Simulation summary

When CO₂ adsorbed on Ir(211) with a precoverage of 7.3 CO nm⁻² (in-plane cell area 1.09 nm²) is calculated with RPBE//rev-vdW-DF2 (remark: the same calculation in rev-vdW-DF2 missed its lab check on clean surfaces; the layer rearranges into a lower form than its reference), the adsorption energy E_ads (negative = bound) is 0.80 eV and the shift in adsorption energy vs. the clean surface (positive if weaker) is 0.87 eV.
When aniline adsorbed on GaN(0001), with H on three in four of the top Ga atoms (non-dissociative adsorption, θ = 0.95 nm⁻²) is calculated with RPBE-D3//r²SCAN+rVV10 (remark: not checked against measurements; the slab has an unscreened polarization field; a bond of the surface opens), the adsorption energy (negative if bound) is -1.66 eV.
When CH₃* on Al/Ir-terminated IrAl(110) with Ir* preadsorbed at 15.6 nm⁻² (in-plane cell area 1.02 nm²) is calculated with optB88-vdW//rev-vdW-DF2 (remark: the same calculation in rev-vdW-DF2 missed its lab check on clean surfaces; an adsorbed state may be short-lived), the adsorption energy E_ads (negative = bound) is -2.47 eV and the shift in adsorption energy vs. the clean surface (positive if weaker) is -0.48 eV.
When Rh(CH₂CHCH₂)(CO)₂ adsorbed on the mixed aluminum/rhodium-terminated (110) face of RhAl already covered with 2.0 CH₃CH(CH₂)CH₃ species per square nanometer (in-plane cell area 1.01 nm²) is calculated with rev-vdW-DF2 (remark: this method missed its lab check on clean surfaces; the layer rearranges into a higher form than its reference, and a lower one may exist), the adsorption energy E_ads (negative = bound) is -3.08 eV and the shift in adsorption energy vs. the clean surface (positive if weaker) is -0.12 eV.
We ran RPBE//rev-vdW-DF2 on HN(CH3)2 adsorbed on Al-terminated NiAl(100) (remark: the same calculation in rev-vdW-DF2 missed its lab check) and found that its adsorption energy E_ads (negative = bound) is -0.72 eV and its formation energy relative to CH₄(g), NH₃(g) and H₂(g) is 1.47 eV.
When MoF6 adsorbed on Mo(110) precovered with 10.7 CO per nm² (1.12 nm² cell) is calculated with r²SCAN+rVV10//rev-vdW-DF2 (remark: the same calculation in rev-vdW-DF2 missed its lab check on clean surfaces), the adsorption energy E_ads (negative = bound) is -1.03 eV and the shift in adsorption energy vs. the clean surface (positive if weaker) is 2.34 eV.
When Al(CH₃O)(CH₃)₂ on Al-terminated D0₂₃-ZrAl₃(110) is calculated with RPBE//rev-vdW-DF2 (remark: the same calculation in rev-vdW-DF2 missed its lab check; some starts fell apart, so it may be short-lived), the adsorption energy E_ads (negative = bound) is -0.96 eV and the ΔE_form (ref. Al(s), CH₄(g), H₂O(g), H₂(g)) is 1.01 eV.
We ran RPBE-D3//r²SCAN+rVV10 on ZrCl₄ adsorbate on β-phase Si₃N₄(0001) with 6.0 Cl and 6.0 NH per nm² (non-dissociative adsorption, θ = 0.67 nm⁻²) (remark: not checked against measurements) and found that its adsorption energy (negative if bound) is -0.33 eV.
We ran rev-vdW-DF2//r²SCAN+rVV10 on HfCp(NMe2)3 adsorbed on aminated monoclinic HfO2(001), with 3.8 bridging NH2 and 3.8 bridging OH per nm² (coverage 0.95 per nm², intact) (remark: not checked against measurements; the surface is metastable, as it has a lower form) and found that its adsorption energy (negative if bound) is -0.89 eV.
When BF3 adsorbed on bare GaAs(110) (coverage 0.74 per nm², intact) is calculated with rev-vdW-DF2//r²SCAN+rVV10 (remark: the same calculation in r2SCAN+rVV10 missed its lab check), the adsorption energy (negative if bound) is -0.39 eV.
When adsorbed O₂ on Me-amd-precovered (2.4 nm⁻²) Ru(101̄5) (1.69 nm² cell, Me-amd: N,N'-dimethylacetamidinate) is calculated with r²SCAN+rVV10//rev-vdW-DF2 (remark: the same calculation in rev-vdW-DF2 missed its lab check on clean surfaces; an adsorbed state may be short-lived; it may split as it lands), the adsorption energy E_ads (negative = bound) is -2.51 eV.
When SiH₂Cl₂ on clean monoclinic ZrO₂(001) (non-dissociative adsorption, θ = 0.93 nm⁻²) is calculated with HSE06-D3//r²SCAN+rVV10 (remark: not checked against measurements; the surface is metastable, as it has a lower form; at best metastable, as a reacted form is lower in r2SCAN+rVV10; a bond of the surface opens), the adsorption energy (negative if bound) is -2.55 eV.